First-principles data

| formula | symmetry | case | method | volume [Å³ per atom] |
|---|---|---|---|---|
| Cu3 Mo1 Ti2 | P3m1 | under 15 GPa | SevenNet-0 (machine-learned potential) | 12.8 |